DFT results

| formula | symmetry | system | method | remark | result |
|---|---|---|---|---|---|
| BaAu2Bi2 | P2_1/m, no. 11 | - | HSE03+SOC | - | volume 29.0 A^3/atom |
| RbRhS2 | R3m, no. 160 | - | rev-vdW-DF2 | - | electron effective mass m* 0.43 m_e |
| Mg2LaZn2 | I4/mmm, no. 139 | (110)-plane biaxial strain: -3%, cell clamped out of plane | r2SCAN | - | frequency of the lowest Γ-point optical mode (negative values denote imaginary frequencies) 103.1 cm⁻¹ |
| NaInO2 | P6_3/mmc, no. 194 | - | r2SCAN+rVV10+SOC | - | volume 12.4 A^3/atom |
| CsKPb2O3 | C2, no. 5 | - | vdW-DF3-opt2 | - | volume 24.0 A^3/atom |
| Ti3Mo5 | P-4m2, no. 115 | - | r2SCAN | - | density 8.238 g/cm³; average nearest-neighbor distance ⟨d_NN⟩ 2.722 Å; lattice parameter along the a axis 4.457 Å; lattice constant c 6.324 Å; average nearest-neighbor distance at the 8-coordinate Ti site 2.739 Å |
| BaAgBiSeS2 | Pm, no. 6 | - | PBEsol | - | volume 26.4 A^3/atom |
| Nb4InGa | C2/m, no. 12 | - | r2SCAN | without LO-TO splitting | highest optical phonon frequency at Γ 221 cm⁻¹ |